| Formula | Space group | Functional | Unit cell dimension a [Å] | Cell length c [Å] | Calculated density [g/cm³] | Average nearest-neighbor distance [Å] |
|---|---|---|---|---|---|---|
| Na3TaS4 (sodium tetrathiotantalate) | I-42m | hybrid DFT (HSE06) | 6.194 | 11.86 | 2.760 | 2.467 |